Calculated properties

Within HSE06, Ag2ScInS4 in P2221 (2 + 2 superlattice) (remark: doubtful) is found to have a harmonic mean of the directional hole effective masses of 2.038 m_0.

CaCe3S2Se2 in Pmm2, #25 (superlattice period 2 + 2) was studied in PET-OMat-S (machine-learned potential), where its mean atomic volume equals 24.9 A^3/atom.

Ag2LiPSbYb in P3m1, #156 (superlattice period 1 + 1) was studied in LDA (remark: doubtful: it includes the strain energy of another functional's geometry), where its formation enthalpy equals -0.54 eV/atom.

Within LDA, IrMgTiZn in F-43m, #216 is found to have a mean atomic volume of 14.4 A^3/atom.

Within PBEsol, ScPd in Pm-3m is found to have an electronic DOS in a window of about ±0.4 eV centered on the Fermi energy of 0.722 states/eV per atom.

SrC2 in C2/m was studied in PBEsol, where its formation enthalpy equals 0.08 eV/atom. Experimentally, SrC2 (I4/mmm) has a formation enthalpy of -18 kcal/mol (298 K).

TaTiSi in P4/nbm (2 + 2 superlattice) was studied in r2SCAN+SOC, where its formation enthalpy equals -0.69 eV/atom.

Within MACE-MPA-0 (machine-learned potential), BCY10 in P2_1/m, #11 (superlattice period 2 + 2) is found to have a mean atomic volume of 28.3 A^3/atom.

A sheet of GeP (two layers, parallel, P over P) was studied in HSE06+D3, where its ionization energy equals 5.90 eV.

Within r2SCAN, Ir4Sb4ScTa2Y in P2_1, #4 (superlattice period 2 + 2) is found to have a mean atomic volume of 20.9 A^3/atom.

Within PBEsol, CuRuAl2 in P4/mmm (4 + 4 superlattice) is found to have a calculated E_gap of 0.00 eV.

HfZrNi4Si4 in Cmme (2 + 2 superlattice) was studied in r2SCAN, where its formation enthalpy equals -0.81 eV/atom.

Within PET-OMat-S (machine-learned potential), Ir3PtCoNi in Pc (2 + 2 superlattice) is found to have a shear modulus (VRH average) of 101.2 GPa, a Young's modulus (Voigt–Reuss–Hill average) of 269.0 GPa, a Poisson's ratio (Voigt–Reuss–Hill average) of 0.330, a longitudinal wave velocity of the polycrystalline aggregate of 4.718 km/s, a polycrystalline transverse sound velocity of 2.377 km/s and a Debye temperature ΘD from the average sound velocity of 331.2 K.

Cd2Nb4TiZr in Pmmm, #47 (superlattice period 2 + 2) was studied in r2SCAN, where its electronic DOS in a window of about ±0.4 eV centered on the Fermi energy equals 1.117 states/eV per atom.

A15 AlMo3 in Pm-3n, #223 was studied in LDA, where its electronic DOS in a window of about ±0.4 eV centered on the Fermi energy equals 0.448 states/eV per atom.

Ti2MgZnGa2 in P-6m2 (1 + 1 superlattice) was studied in HSE06, where its mean atomic volume equals 16.1 A^3/atom.

MnP-type PdGe in Pnma was studied in HSE06 (remark: doubtful: it includes the strain energy of another functional's geometry), where its formation enthalpy equals -0.57 eV/atom.

Within WC, Cu2AlGaO4 in P-6m2 (2 + 2 superlattice) (remark: doubtful) is found to have a harmonic mean of the directional hole effective masses of 1.793 m_0.

BaFeO6RuSr in R-3m, #166 (superlattice period 2 + 2) was studied in LDA (remark: doubtful: it includes the strain energy of another functional's geometry), where its formation enthalpy equals -2.35 eV/atom.

CuAgC4N6 in Amm2 (2 + 2 superlattice) was studied in r2SCAN+D3(BJ), where its me* equals 0.39 m_0.

Within PBEsol, GeSnY2 in C2/m, #12 (superlattice period 2 + 2) is found to have an electronic DOS in a window of about ±0.4 eV centered on the Fermi energy of 0.524 states/eV per atom, a shear modulus (VRH average) of 47.34 GPa, a Young's modulus (Voigt–Reuss–Hill average) of 118.2 GPa, a Poisson's ratio (Voigt–Reuss–Hill average) of 0.248, a longitudinal wave velocity of the polycrystalline aggregate of 4.733 km/s and a polycrystalline transverse sound velocity of 2.739 km/s.

KNaSe4Yb2 in P-3m1, #164 (superlattice period 2 + 2) was studied in r2SCAN, where its me* equals 0.52 m_0.

Within PBE0@PBE, SnGeO4 in I-4m2 (1 + 1 superlattice) is found to have a calculated E_gap of 3.74 eV.

Within PBEsol, InOPZn in Pmc2_1, #26 is found to have a reflectance R at λ = 589 nm of 29.21 %, a refractive index at 589 nm of 3.149, an extinction coefficient k at 589 nm of 0.761, a refractive index at 193 nm of 1.626 and an extinction coefficient k at 193 nm of 1.926.